bare amorphous InGaZnO4, O atom (in C5HF6O2; bonded to C, and to Zn of the surface) of reacted hexafluoroacetylacetone (enol) (split into C5HF6O2 (on In and Zn) and H (on O)), coverage 0.86 per nm² | r²SCAN ΔSCF on r²SCAN+rVV10 geometries (remark: not checked against measurements; one small patch, and a learned potential made the glass; other products may be lower) | core-level O 1s binding-energy shift (relative to O bonded to C in gaseous Hhfac): -0.62 eV | initial-state part of the O 1s shift (relative to O bonded to C in gaseous Hhfac): 0.82 eV | final-state (screening) part of the O 1s shift (relative to O bonded to C in gaseous Hhfac): -1.44 eV